Simulation summary

crystal & symmetry & method & result \\
\hline
Au3Na2RbAs2 & #166 & r²SCAN+SOC & valence spin splitting 0.00 meV; valence spin splitting coefficient α 0.00 eV Å; conduction spin splitting 0.00 meV; conduction spin splitting coefficient α 0.00 eV Å \\
elpasolite ScNaCs2F6 & - & r²SCAN+SOC & valence spin splitting 0.00 meV; valence spin splitting coefficient α 0.00 eV Å; conduction split off energy 0.025 eV; conduction spin splitting 0.00 meV; conduction spin splitting coefficient α 0.00 eV Å \\
Ba2PdP2O8 & #12 & r²SCAN+SOC & valence spin splitting 0.00 meV; valence spin splitting coefficient α 0.00 eV Å; conduction spin splitting 0.00 meV; conduction spin splitting coefficient α 0.00 eV Å \\
C16H12O5S & #2 & r²SCAN+SOC & valence spin splitting 0.00 meV; valence spin splitting coefficient α 0.00 eV Å; conduction spin splitting 0.00 meV; conduction spin splitting coefficient α 0.00 eV Å \\
Ca3UO6 & R-3 & r²SCAN+SOC & valence spin splitting 0.00 meV; valence spin splitting coefficient α 0.00 eV Å; conduction spin splitting 0.00 meV; conduction spin splitting coefficient α 0.00 eV Å \\
TiNaCs2OF5 & #107 & r²SCAN+SOC & valence spin splitting 0.00 meV; conduction spin splitting 0.00 meV \\
ScBi2Na3Se6 & #12 & r²SCAN+SOC & valence spin splitting 0.00 meV; valence spin splitting coefficient α 0.00 eV Å; conduction spin splitting 0.00 meV; conduction spin splitting coefficient α 0.00 eV Å \\
ZnBa2Se2F2 & #115 & r²SCAN+SOC & valence spin splitting 0.00 meV; valence spin splitting coefficient α 0.09 eV Å; conduction spin splitting 0.00 meV; conduction spin splitting coefficient α 0.10 eV Å \\
RaTc2O8 & C2/m & r²SCAN+SOC & valence spin splitting 0.00 meV; valence spin splitting coefficient α 0.00 eV Å; conduction spin splitting 0.00 meV; conduction spin splitting coefficient α 0.00 eV Å \\
LiZnAsO4·H2O & Pna21 & r²SCAN+SOC & valence spin splitting 7 meV; valence spin splitting coefficient α 0.11 eV Å; conduction spin splitting 0.00 meV \\
LaInP2O8 & #147 & r²SCAN+SOC & valence spin splitting 0.00 meV; valence spin splitting coefficient α 0.00 eV Å; conduction spin splitting 0.00 meV; conduction spin splitting coefficient α 0.00 eV Å \\
BeAg2Br4 & #121 & r²SCAN+SOC & valence spin splitting 7 meV; valence spin splitting coefficient α 0.15 eV Å; conduction spin splitting 0.00 meV \\
C13H16S5 & #4 & r²SCAN+SOC & valence spin splitting 1 meV; conduction spin splitting 0.00 meV \\
CsZnCl3 & C2/m & r²SCAN+SOC & valence spin splitting 0.00 meV; valence spin splitting coefficient α 0.00 eV Å; conduction spin splitting 0.00 meV; conduction spin splitting coefficient α 0.00 eV Å \\
CeOBr2 & #194 & r²SCAN+SOC & valence spin splitting 0.00 meV; valence spin splitting coefficient α 0.00 eV Å; conduction spin splitting 0.00 meV; conduction spin splitting coefficient α 0.00 eV Å \\
N4H14S2O8 & #2 & r²SCAN+SOC & valence spin splitting 0.00 meV; valence spin splitting coefficient α 0.00 eV Å; conduction spin splitting 0.00 meV; conduction spin splitting coefficient α 0.00 eV Å \\